Calculated properties

r²SCAN predicts that MoCrFe4 [F-43m] has a real part ε_1 of the complex permittivity for 633 nm light of 0.97 and an Im(ε) at 633 nm of 39.
r²SCAN gives Mg3Ir [Pnma] a real part ε_1 of the complex permittivity for 633 nm light of -5.3 and an Im(ε) at 633 nm of 19.